Calculated properties

1. trigonal InY$_{2}$N$_{3}$ (space group P-3m1, #164): PET-MAD-S 1.6 (machine-learned potential) G$_{VRH}$ 103.5 GPa, Young's modulus E in the Hill approximation 253.8 GPa, second-order elastic constant C$_{11}$ 305.9 GPa, second-order elastic constant C$_{12}$ 87.80 GPa, second-order elastic constant C$_{13}$ 72.91 GPa, second-order elastic constant C$_{33}$ 311.1 GPa